Simulation summary

Compound; Space group; System; Method; Result
MgB10H8; C2/c; -; r²SCAN; heat of formation -0.2 eV atom⁻¹
SnAg2Sc; #63; -; r²SCAN; magnetization M 0.0 μB per atom
TlRb7Ge8Te12; #146; no spin; r2SCAN+rVV10; atomic volume 36 Å³ per atom
Al2Fe2Si3; #2; -; r²SCAN; atomic volume 14 Å³ per atom
Ga8Si; #13; -; PET-MAD, harmonic, on a structure that the potential relaxed and DFT didn't; "wavenumber of the lowest-lying q = 0 optical phonon computed with an ML potential (negative for an unstable mode) 24 1/cm; highest Γ-point phonon frequency without LO-TO splitting (machine-learning potential) 516 1/cm; phonon ω_min over cell-doubling q (ML potential, < 0 if imaginary) 12 1/cm; MLIP minimum phonon frequency ω_min (negative if imaginary, otherwise 0) 0 1/cm; highest phonon frequency from a machine-learned interatomic potential 516 1/cm; MLIP-predicted mean phonon wavenumber 154 1/cm"
La6VN; P2/c; -; r²SCAN; "site magnetic moment (max.) 3.04 μB; magnetization 0.00 T; modulus of the electron spin polarization P(E_F) 0.00 %; ferromagnetic stabilization energy relative to the lowest competing magnetic order -109 meV per magnetic atom"
NbLaO; #11; -; r²SCAN; "mass per unit volume 7.73 g cm⁻³; formation energy ΔE_cp relative to the most competing phases 98 meV per atom; atomization energy per atom 6.35 eV atom⁻¹; electronic density of states at the Fermi level N(E_F) 0.66 per eV per atom"
P2S7; #2; -; r2SCAN+rVV10; heat of formation -0.2 eV atom⁻¹
Sr12Co4MnGa6IrAs6O18; C222; -; r²SCAN; "modulus of rigidity 59 GPa; Young's modulus of elasticity 148 GPa"
Co2InAlO6; P-1; -; r2SCAN+U; magnetization M 0.0 μB per atom
Sn6PbGeS8; #146; no spin; r2SCAN+rVV10; "modulus of rigidity 7.6 GPa; Young's modulus of elasticity 20.7 GPa"
Ru2P2Se; Pbcn; -; r2SCAN+rVV10; atomic volume 16 Å³ per atom